Calculated properties

With DFT-r2SCAN, we obtain for SrGa2Si2 in I4/mmm an imaginary dielectric function ε_2 (interband only) at 3 eV of 27 and an imaginary dielectric function ε_2 (interband only) at 5 eV of 6.9.